Calculated properties

## pseudomorphic zinc monolayer on copper (100)
RPBE results
remark: the added element's arrangement is assumed
WF: 4.2 eV

## Rh2Si (Pnma), (011) surface, outer planes as cut: Rh2/Rh2/Rh2/Si2 at depths of 0.0/0.4/1.3/1.4 Å, axes: 5.5 × 3.9 × 7.4 Å
r2SCAN+rVV10//rev-vdW-DF2 results
remark: not checked against measurements
WF: 4.7 eV

## TiSi2(113) (Fddd), outer planes as cut: Ti/Si/Si/Si at depths of 0.0/0.2/0.8/1.0 Å, axes: 4.8 × 8.3 × 8.5 Å
rev-vdW-DF2 results
remark: not checked against measurements
WF: 3.9 eV
measured: TiSi2 (Fddd): work function = 3.95 eV

## Al3Sc(132), L12 structure, unreconstructed, vicinal to (111), lowest-energy edge termination in PBEsol at midway chemical potentials, whose least coordinated atom is Sc with 6 neighbours, with 0.33 more Sc atoms per period than the crystal and its terraces would have
PBEsol results
remark: not checked against measurements
WF: 3.5 eV